DFT results

With r2SCAN+rVV10, we obtain for Rb2CdP2S6 [P21/c] a calculated E_g of 3.19 eV. With r2SCAN+rVV10 shifted to the HSE06 gap, we obtain for TaICl3 [Immm, #71] a refractive index at 589 nm for light polarized along a of 2.61, a refractive index at 589 nm for light polarized along b of 2.50 and a n (E ∥ c, λ = 589 nm) of 2.26. With r2SCAN meta-GGA, we obtain for Sr2Pt5B4 [C2/m, #12] a density of states at the Fermi energy including spin-orbit interaction of 0.21 per eV per atom. Calculations on ReSi2O3(PO4)3 [P-1, #2] with r2SCAN meta-GGA yield an elastic stiffness constant C24 of 2.2 GPa, an elastic stiffness constant C25 of -6.8 GPa, an elastic stiffness constant C26 of -1.6 GPa, an elastic stiffness constant C34 of 7.0 GPa, an elastic stiffness constant C35 of -26.6 GPa and an elastic stiffness constant C36 of -2.8 GPa. Calculations on Mo2O3F [Cmcm, #63] with HSE06 hybrid DFT yield a calculated E_g of 0.00 eV. Calculations on Mn2PdCuSb2 [R3m, #160] with r2SCAN + spin-orbit coupling yield a magnetocrystalline anisotropy energy per unit volume of 0.22 MJ/m³, a MCA energy of 0.081 meV per magnetic atom, an anisotropy field B_a of 0.62 T, a magnetic hardness parameter κ of 0.58, a theoretical maximum energy product of 163 kJ/m³ and a spin magnetization μ₀M of 0.90 T. Calculations on CaAgF5 [P-1, #2] with r2SCAN meta-GGA yield an energy offset ΔE to the next same-spin valence band of 0.25 eV. Calculations on Sc5Al2 [R-3m, #166] with r2SCAN meta-GGA yield a principal EFG component V_zz at the Al site of -0.05 ×10²¹ V/m², an EFG asymmetry parameter η at the Al site of 0.00, an absolute value of eQV_zz/h at the aluminum nucleus of 0.183 MHz and a highest NQR transition frequency for Al of 0.055 MHz. With r2SCAN meta-GGA, we obtain for ScPdGe [P-62m, #189] a ⟨ε_2^inter⟩ (800–2500 nm) of 20. With r2SCAN meta-GGA, we obtain for Ra5Al5Pb [P-6m2, #187] a number of electrons in occupied 3p states per Al atom of 2.7, an occupied Al 3p band center relative to the Fermi level of -2.37 eV, a number of electrons in occupied 6s states per Pb atom of 1.8, an occupied Pb 6s band center relative to the Fermi level of -7.99 eV, a number of electrons in occupied 6p states per Pb atom of 4.2 and an occupied Pb 6p band center relative to the Fermi level of -1.18 eV. With r2SCAN meta-GGA, we obtain for La8AgAl2 [Immm, #71] an abs. cross section per particle volume (small sphere in water, 400–700 nm) of 16 μm²/μm³ and an abs. cross section per particle volume (small sphere in water, 700–1350 nm) of 3.7 μm²/μm³. Calculations on Y4SnSbN [Cmcm, #63] with r2SCAN+rVV10 yield a DOS at the Fermi level of 0.43 per eV per atom.